Y$_2$Cu$_2$O$_2$(OH)SeS(0001) surface in R-3m by r2SCAN+D4 => work function 1.62 eV
FeAlB in Cmcm, (170) surface by r²SCAN => work function 4.52 eV
Rh$_5$Bi$_8$(001) surface in C2/m by r2SCAN+rVV10 => work function 4.06 eV
MgAlB$_4$(10-12) surface in P6/mmm by r2SCAN+rVV10 => work function 3.97 eV
Ti$_2$Al$_3$(201) surface in C2/m by PBEsol => work function 4.39 eV
Pa$_3$O(110) surface in Immm by r²SCAN => work function 3.19 eV
YPt$_4$Zn(100) surface in F-43m by PBEsol => work function 5.00 eV
La2Th in Immm, (031) surface by r2SCAN+rVV10 => work function 3.47 eV
molybdenum diboride(11-23) surface in R-3m by r²SCAN => work function 3.54 eV
FeB-type thorium monosilicide(001) surface by r2SCAN+rVV10 => work function 3.20 eV
CuAl in P213, (210) surface by r²SCAN => work function 4.56 eV
bismuth monoselenide(151) surface in Cmcm by r2SCAN+D4 => work function 4.54 eV